r2SCAN predicts that Mn3ZnN in P21/m has a NN Mn–N separation of 1.99 Å and a NN Mn–Zn separation of 2.58 Å.
r2SCAN gives NiPd4Au3 in I4/mmm a net magnetization of 0.21 μ_B/atom.
r2SCAN predicts that FeNi2InC in P4/mmm has a formation enthalpy of 0.00 eV per atom.
r2SCAN gives SrPdCuZn2 in Imm2 a plasma energy ħω_p of 5.56 eV, a Fermi-surface rms average of vF of 7.26 ×10⁵ m/s, a ρ0 × λ of 12.4 ×10⁻¹⁶ Ω m², a smallest intraband plasma frequency of 4.47 eV, an ωp,max of 6.07 eV and a ρλ along the most favorable axis of 10.3 ×10⁻¹⁶ Ω m².
r2SCAN predicts that BiGaAu2 in Pmmn has a bulk modulus K of 87 GPa.
r2SCAN shifted to the HSE06 gap predicts that H-type La2Si2O7 in P-1 has an absorption threshold for vertical transitions at α = 1 μm⁻¹ of 6.67 eV, a calculated absorption onset energy minus bandgap of 0.12 eV, an absorption threshold for vertical transitions at α = 10 μm⁻¹ of 7.12 eV, an optical absorption coefficient for vertical transitions at a wavelength of 589 nm of 0.00 per μm and an ideal solar cell efficiency for a 0.5 μm thick absorber with direct absorption only of 0.0 %.
r2SCAN gives CuPd3Ca2Si4 in P-4m2 a modulus of rigidity of 37.1 GPa, a Young modulus of 100 GPa, a Poisson's coefficient ν of 0.35, a crystal density of 5.57 g cm⁻³, a bulk modulus of 109 GPa and an elastic anisotropy index Aᵁ of 0.68.
r2SCAN predicts that V2PaCaO8 in I-4m2 has a spontaneous magnetization of 0.072 T and a spin polarisation at the Fermi level of 100 %.
r2SCAN+rVV10 gives PaSr3Na2S6 in C2/m a calculated minimum direct band gap of 0.79 eV and a calculated energy gap including spin-orbit interaction of 0.63 eV.
r2SCAN predicts that Rh2HoB2C in I4/mmm (remark: 4f levels left out) has a calculated energy gap of 0.00 eV.
r2SCAN gives Zn2Fe in I4_1/amd a site-projected magnetic moment of Fe of 2.80 Bohr magnetons.
r2SCAN shifted to the HSE06 gap gives KSrCuH4 in P21/m a static index of refraction (electronic only) of 1.87, an optical dielectric constant of 3.48, an index of refraction at 589 nm of 1.94, a long-wavelength birefringence of 0.054, a 589 nm birefringence of 0.066 and a Vd of 15.
r2SCAN+rVV10 predicts that Bi2Y4AsP in P2/m has a formation enthalpy of -1.46 eV per atom.
r2SCAN gives BiZnAg2 in P4/mmm a modulus of rigidity of 16.8 GPa, a Young modulus of 46.9 GPa, a Poisson's coefficient ν of 0.40, a crystal density of 10.1 g cm⁻³, a bulk modulus of 75.2 GPa and an elastic anisotropy index Aᵁ of 0.45.
r2SCAN+rVV10 predicts that BiMgBaSb in I4/mmm has a volume per atom of 32.9 Å³ per atom.
r2SCAN+rVV10 predicts that VRb2S3 in Cmcm has an energy above the hull (EAH) of 27 meV per atom, a cohesive energy Ec of 4.01 eV per atom and a crystal density of 3.23 g cm⁻³.
r2SCAN+rVV10 gives Pd2Sr2Ba in Cmc2_1 a volume per atom of 33.7 Å³ per atom.
r2SCAN shifted to the HSE06 gap predicts that ScVO2(SeO3)2 in P21/c has a refractive index for 589 nm light polarised parallel to the b-axis of 2.02, an index of refraction at 589 nm for light polarized 8° from the c-axis of 2.03 and a refractive index (589 nm, nearly ⊥ bc plane) of 2.16.
r2SCAN gives PdCo2Ti in P4/mmm a size of the Co NMR quadrupolar coupling CQ of 45.7 MHz, a position of the highest-frequency peak in the cobalt NQR spectrum of 9.79 MHz, a Vzz at the Pd nucleus of -6.96 ×10²¹ V/m², an EFG asymmetry parameter η at the Pd site of 0.00, a size of the Pd NMR quadrupolar coupling CQ of 111 MHz and a position of the highest-frequency peak in the palladium NQR spectrum of 33.3 MHz.
r2SCAN predicts that LaNi2SnSb in P4/nmm has a volume per atom of 20.4 Å³ per atom.
r2SCAN gives Al3Rh2NiHf3 in P-62m a volume per atom of 16.3 Å³ per atom.
r2SCAN gives PuAc3Rb4O8 in R-3m an electron band mass of 0.48 m_0.
r2SCAN+rVV10 predicts that MgLaSb2 in P4/nmm has a ⟨ε2^inter⟩ (800–2500 nm) of 19.
r2SCAN gives MoSc3C4 in Immm a minimum C–C interatomic distance of 1.45 Å, a NN Mo–C separation of 2.21 Å and a NN Sc–C separation of 2.35 Å.
r2SCAN+U+rVV10 gives WCs2Cl4F2 in C2/m a per-atom electron population of the occupied F(2p) states of 5.6 and a F 2p-band center vs. VBM (occupied states) of -4.75 eV.
r2SCAN+rVV10 predicts that C7H10ClN3O3S in P-1 has a volume per atom of 10.3 Å³ per atom.
r2SCAN predicts that Ir4ZrMg3 in P4/mmm has an interband part of Im ε(ω) at a photon energy of 3 eV of 12 and an interband part of Im ε(ω) at a photon energy of 5 eV of 11.
r2SCAN predicts that Sc4GeTe2Se in P2/m has a ⟨V_Bader⟩(Sc) of 12.0 Å³, a ⟨V_Bader⟩(Ge) of 31.9 Å³, a ⟨V_Bader⟩(Te) of 37.2 Å³ and a ⟨V_Bader⟩(Se) of 30.4 Å³.
r2SCAN+rVV10 gives BaSrNI in R-3m a calculated minimum direct band gap of 1.71 eV and a calculated energy gap including spin-orbit interaction of 1.70 eV.
r2SCAN predicts that Au5Cs7O2 in Immm has a Vzz at the O nucleus of 10.6 ×10²¹ V/m², an EFG asymmetry parameter η at the O site of 0.06, a size of the O NMR quadrupolar coupling CQ of 6.58 MHz and a position of the highest-frequency peak in the oxygen NQR spectrum of 1.97 MHz.
r2SCAN predicts that La2Cu3ZnGa4 in P-4m2 has a color coordinate L* of 77, an a* value of 0.00, a CIELAB b* (+ yellow, − blue) of 2 and a CIELAB chroma of 2.
r2SCAN+rVV10 gives Au2BaSiTe4 in I-42m a color coordinate L* of 69, an a* value of 0.00, a CIELAB b* (+ yellow, − blue) of 4 and a CIELAB chroma of 4.